| Crystal | System | Functional | Remark | Electron Schottky barrier height with polarization pointing away from the interface [eV] | Electron barrier height for polarization directed toward the interface [eV] | Hole Schottky barrier height with polarization pointing away from the interface [eV] | Hole SBH at the interface on the head side of the polarization vector [eV] |
|---|---|---|---|---|---|---|---|
| shorted thin-film capacitor of wurtzite-structured Al0.86Sc0.14N(0001) with N-terminated NbN(111) as top and bottom electrodes | 8 cation monolayers, zigzag-chain minority-cation order, rs-NbN epitaxially strained to the film, single-domain state | PBEsol on r2SCAN+rVV10 geometries | the same calculation in HSE06 missed its lab check; an electrode reconstructed; an interface reacted | 2.72 | 2.17 | 0.41 | 0.96 |
| Rh(111)/Pca2_1-Hf0.5Zr0.5O2(111)/Rh(111) junction in short circuit | 6 cation planes thick, ordered alloy, fcc Rh strained to fit the film, abrupt single-domain model, polarization counted from cubic fluorite, with 1/2 O removed and 1/2 F added for each outermost cation at its top interface, polarized toward the top interface | HSE06 band edges on the r2SCAN+rVV10 line-up | this method missed its lab check | 2.45 | 2.42 | 3.28 | 3.31 |
| a shorted capacitor of tetragonal (P4mm) BaTiO3 (001) between Pt(001) electrodes | 17 cation planes thick, ending in BaO, fcc Pt strained to fit the film, abrupt single-domain model, with Pb in place of all the outermost cations at its top interface, polarized toward the top interface | r2SCAN+rVV10 | the same calculation in HSE06 missed its lab check | 0.65 | 0.59 | 1.58 | 1.63 |
| MFM capacitor at V = 0 (film: Pca21 Hf0.5Zr0.5O2 (001), both electrodes: Mo (110)) | 8 cation monolayers, chemically ordered alloy, epitaxially strained bcc Mo, ideal abrupt monodomain, nonpolar reference cubic fluorite, W substituted for the electrode metal in the plane next to the film at the top interface, P pointing toward the bottom, away from the top interface | HSE06 band edges on the r2SCAN+rVV10 line-up | this method missed its lab check | 1.94 | 2.01 | 3.82 | 3.75 |
| a shorted capacitor of wurtzite Al0.86B0.14N (0001) between Ti(0001) electrodes | 8 cation planes thick, ordered alloy with zigzag chains of the rarer cation, hcp Ti strained to fit the film, single domain | PBEsol on r2SCAN+rVV10 geometries | the same calculation in HSE06 missed its lab check; an electrode reconstructed; an interface reacted | 1.26 | 1.29 | 2.78 | 2.75 |
| RhAl(001)/PbZr0.5Ti0.5O3(001)/RhAl(001) capacitor (P4mm film, Rh-terminated electrodes) under short-circuit boundary conditions | 17 cation planes thick, ending in PbO, ordered alloy, CsCl-type RhAl strained to fit the film, abrupt single-domain model | LDA on r2SCAN+rVV10 geometries | the same calculation in HSE06 missed its lab check; the electrode is strained by up to 5.2% | 1.21 | 0.73 | 1.13 | 1.61 |
| shorted thin-film capacitor of wurtzite-structured Al0.67Sc0.33N(0001) with Ti-terminated TiN(111) as top and bottom electrodes | 8 cation planes thick, ordered alloy with zigzag chains of the rarer cation, rock-salt TiN strained to fit the film, single domain, with 1/3 O added for each outermost cation at its top interface, polarized toward the top interface | PBEsol on r2SCAN+rVV10 geometries | the same calculation in HSE06 missed its lab check; the electrode is strained by up to 5.6% | 0.49 | 1.30 | 2.38 | 1.58 |
| MFM capacitor at V = 0 (film: Pca21 HfO2 (001), both electrodes: W (110)) | 8 cation planes thick, bcc W strained to fit the film, abrupt single-domain model, polarization counted from cubic fluorite, with 1 O added for each outermost cation at its top interface, polarized toward the top interface | r2SCAN+rVV10 | the same calculation in HSE06 missed its lab check | 1.77 | 1.78 | 3.17 | 3.17 |
| (001)-oriented polar orthorhombic Hf0.5Zr0.5O2 film (space group Pca2_1) between two short-circuited RuAl(110) electrodes | 8 cation planes thick, ordered alloy, CsCl-type RuAl strained to fit the film, abrupt single-domain model, polarization counted from cubic fluorite, with 1/2 O removed and 1/2 F added for each outermost cation at its top interface, polarized toward the top interface | spin-polarized r2SCAN+rVV10 on geometries relaxed without spin | the same calculation in HSE06 missed its lab check | 1.69 | 2.26 | 2.93 | 2.36 |
| CoAl(001)/KNbO3(001)/CoAl(001) capacitor (P4mm film, Co-terminated electrodes) under short-circuit boundary conditions | thickness 16 cation planes, NbO2 at the lower interface and KO at the upper, CsCl-type CoAl electrodes at the film's in-plane lattice constant, abrupt interfaces, one domain, P↑ pointing at the top interface | LDA on r2SCAN+rVV10 geometries | the same calculation in HSE06 missed its lab check; carriers spilled into the film in r2SCAN+rVV10, so barriers and fields reflect a pinned band edge, not the interface | 0.26 | -0.23 | 1.26 | 1.75 |
| a shorted capacitor of polar (Pca21) HfO2 (001) between Ti-ended TiB2(0001) electrodes | 8 cation planes thick, AlB2-type TiB2 strained to fit the film, abrupt single-domain model, polarization counted from cubic fluorite | LDA on r2SCAN+rVV10 geometries | the same calculation in HSE06 missed its lab check | 0.87 | 0.58 | 3.40 | 3.68 |
| short-circuited capacitor of tetragonal P4mm PbZr0.5Ti0.5O3(001) with O-terminated IrO2(101) electrodes | 11 cation planes thick, ending in (Zr,Ti)O2, ordered alloy, rutile IrO2 strained to fit the film, abrupt single-domain model | PBEsol on r2SCAN+rVV10 geometries | the same calculation in HSE06 missed its lab check; the electrode is strained by up to 5.9%; an electrode reconstructed | 1.61 | 0.57 | 0.78 | 1.83 |
| MFM capacitor at V = 0 (film: Pca21 Hf0.5Zr0.5O2 (001), both electrodes: Pd (110)) | idealized single-domain stack with sharp interfaces, ordered alloy film of 8 cation planes, its in-plane lattice imposed on cubic close-packed Pd, polarization taken as the change from cubic fluorite | spin-polarized r2SCAN+rVV10 on geometries relaxed without spin | the same calculation in HSE06 missed its lab check; an electrode reconstructed | 2.53 | 3.01 | 2.07 | 1.60 |